DFT results

## V₀.₈₇₅Sn₀.₁₂₅O₂ [#51], random-alloy phase
r²SCAN+U results
remark: The cell didn't keep the structure that is given, since the atoms of one kind of site moved 0.20 Å together, so its values are those of a distorted form
ΔE_mix: 14.2 meV/atom
interaction parameter of mixing Ω_mix: 0.388 eV per shared site
total spin moment per atom: 0.29 Bohr magnetons per atom
mass density: 4.98 g/cc
V/V_Vegard − 1: 0.4 %

## norsethite BaMg(CO₃)₂ [#167], vanadium-for-magnesium substitution
r²SCAN with HSE06 band edges results
number of unpaired electrons in the +3 charge state: 0.00
number of unpaired electrons in the +2 charge state: 1
number of unpaired electrons in the +1 charge state: 2
number of unpaired electrons in the 0 charge state: 3
number of unpaired electrons in the -1 charge state: 4

## monoclinic Ga₂O₃, zinc-nitrogen pair (Zn_Ga–N_O)
HSE06 hybrid DFT results
total magnetization for charge state q = +3: 1 Bohr magnetons
total magnetization for charge state q = +2: 2 Bohr magnetons
total magnetization for charge state q = 0: 0 Bohr magnetons
total magnetization for charge state q = -1: 1 Bohr magnetons
total magnetization for charge state q = -2: 0 Bohr magnetons

## BaNi₂Al₅ [#71], (011) slab, terminated by half a layer of Ba, with Al beneath
r2SCAN meta-GGA results
workfunction: 2.33 eV

## Sr3In5 [Cmcm], (001) surface, ending in SrIn over Sr and, on the other side, ending in Sr over In
r2SCAN meta-GGA results
mean surface energy γ: 0.64 J/m²
average isotropic surface stress (positive = tensile): 0.4 N/m

## UNi2Ge2 [I4/mmm], (101) surface, ending in Ni over Ge
r2SCAN meta-GGA results
workfunction: 4.72 eV

## Sr₄PtO₆ [#167], (101̄1) slab, O-terminated, with 2 Sr beneath, from the bulk band edges
r2SCAN meta-GGA results
VBM depth below vacuum: 3.02 eV

## NbRhGe [#216], arsenic-for-germanium substitution (As_Ge)
r²SCAN with HSE06 band edges results
remark: further charges may be stable
ε(+/0) − Ev: 1.34 eV
Ec − ε(+/0): 0.00 eV